DFT results

a-Ge$_{29}$Te$_{71}$; r2SCAN with HSE06's shift (remark: a learned potential made the glass); refractive index at 1550 nm 4.426
amorphous Ge30Se70; r2SCAN with HSE06's shift (remark: a learned potential made the glass; this method failed a lab check: Tauc gap, between like materials); theoretical Tauc gap 1.70 eV
amorphous 73.8SnO$_{2}$-13.3ZnO-10.3SiO$_{2}$-2.6In$_{2}$O$_{3}$ (mol%); DFT (r2SCAN) (remark: a learned potential made the glass); static dielectric constant 13.1
amorphous 48.9SnO$_{2}$-24.5ZnO-20.2ZrO$_{2}$-6.4In$_{2}$O$_{3}$ (mol%); r2SCAN with HSE06's shift (remark: a learned potential made the glass); refractive index at 633 nm 2.071
amorphous Co66B24Si10; DFT (r2SCAN) (remark: a learned potential made the glass); density 7.733 g/cm³; mean coordination 11.8; mean bond length 2.371 Å; formation energy -0.0734 eV/atom
amorphous In67Sn21Zn12 oxide; DFT (r2SCAN) (remark: a learned potential made the glass); static dielectric constant 15.7
a-Si$_{21}$As$_{46}$Se$_{33}$; r2SCAN+rVV10 (remark: a learned potential made the glass); density 3.943 g/cm³; Young's modulus 20.2 GPa; mean coordination 2.88; mean bond length 2.393 Å; formation energy -0.113 eV/atom
amorphous 34.2In$_{2}$O$_{3}$-47SnO$_{2}$-18.8MgO (mol%); r2SCAN+rVV10 (remark: a learned potential made the glass); density 6.407 g/cm³; Young's modulus 116 GPa; mean coordination of the cations 5.62; mean bond length 2.111 Å; formation energy -1.90 eV/atom
amorphous 38BaO-62TeO$_{2}$ (mol%); r2SCAN with HSE06's shift (remark: a learned potential made the glass); theoretical Tauc gap 3.84 eV; refractive index at 633 nm 1.951
amorphous 73.4SiO$_{2}$-23.4Al$_{2}$O$_{3}$-3.2B$_{2}$O$_{3}$ (mol%); r2SCAN+rVV10 (remark: a learned potential made the glass); density 2.381 g/cm³; Young's modulus 73.4 GPa; mean coordination of the cations 4.00; mean bond length 1.671 Å; formation energy -3.00 eV/atom
amorphous Zn66Sn23Ga11 oxide; r2SCAN with HSE06's shift (remark: a learned potential made the glass); refractive index at 633 nm 2.050
amorphous As15Te85; r2SCAN+rVV10 (remark: a learned potential made the glass); Young's modulus 17.9 GPa; mean coordination 2.37; mean bond length 2.777 Å; formation energy 0.127 eV/atom
amorphous Si53Ge21Al16Ca10 oxide; r2SCAN+rVV10 (remark: a learned potential made the glass); density 2.760 g/cm³; Young's modulus 65.9 GPa; mean coordination of the cations 4.30; mean bond length 1.794 Å; formation energy -2.75 eV/atom
amorphous 39.5Ta$_{2}$O$_{5}$-45ZnO-15.5Nb$_{2}$O$_{5}$ (mol%); r2SCAN+rVV10 (remark: a learned potential made the glass); density 6.371 g/cm³; Young's modulus 79.6 GPa; mean coordination of the cations 5.24; mean bond length 1.964 Å; formation energy -2.71 eV/atom
amorphous Al73Ta18Zr9 oxide; DFT (r2SCAN) (remark: a learned potential made the glass); static dielectric constant 10.9
a-Si$_{0.68}$Al$_{0.32}$O$_{0.649}$N$_{0.794}$; r2SCAN with HSE06's shift (remark: a learned potential made the glass); theoretical Tauc gap 4.93 eV; refractive index at 633 nm 1.845